Simulation summary

Ti17O32 (Imm2)
functional: DFT (r2SCAN)
formation energy: -3.28 eV atom⁻¹

AgIn3Sb2Te2 (P-4m2)
functional: HSE06+D3
formation energy: -0.20 eV atom⁻¹

Cs8TlPb8Br23 (Cm)
functional: r2SCAN+rVV10
formation energy: -1.39 eV atom⁻¹

Na2ScInSe4 (P2/m)
functional: DFT (r2SCAN)
formation energy: -1.41 eV atom⁻¹

Au2Ti6N5 (R-3m)
functional: DFT (r2SCAN)
formation energy: -1.58 eV atom⁻¹

indium monotelluride (P-62c)
functional: DFT (r2SCAN)
formation energy: -0.47 eV atom⁻¹
expt.: InTe (I4/mcm): formation enthalpy = -17.2 kcal/mol (298 K)

Li24BeZn7P4 (P3m1)
functional: DFT (r2SCAN)
formation energy: -0.40 eV atom⁻¹

MoBe31C16 (I-43m)
functional: DFT (r2SCAN)
formation energy: -0.14 eV atom⁻¹

Ca2VO4Cl (Pbcm)
functional: DFT (r2SCAN)
formation energy: -3.08 eV atom⁻¹

Co5Ni7 (Cmmm)
functional: DFT (r2SCAN)
formation energy: 0.00 eV atom⁻¹

KCa2LaFe2O6(TeO3) (P21)
functional: DFT (r2SCAN)
formation energy: -2.35 eV atom⁻¹

Ti8Ru16Si8H (Imm2), without spin polarization
functional: DFT (r2SCAN)
formation energy: -0.88 eV atom⁻¹